{"formula": "Cu alloyed with Au (T = 550 K)", "xc": "DFT-r2SCAN", "free energy of segregation to grain boundaries [eV]": -0.324, "segregation energy at the deepest site [eV]": -0.631, "volume added per dissolved atom [Å³]": 7.04}